First-principles data

crystal, system, functional, remark, diagonal component of the surface stress tensor along the 5.18 Å cell edge (tension positive) [N/m], surface stress component perpendicular to the 5.18 Å axis (positive in tension) [N/m], absolute value of the shear surface stress τxy with x parallel to the 5.18 Å lattice vector [N/m]
a free-standing (100) film of 6 cation layers cut from non-polar orthorhombic (Pbcn) ZrO2, "indexed on a 5.0 × 5.6 × 5.2 Å cell, with 1 × (O replaced by NH) on each face per 29 Å² cell", r²SCAN+rVV10, not checked against measurements; the Pbcn crystal isn't quite a minimum; it may have no barrier to the lower form; only metastable, 1.23, 7.15, 0.98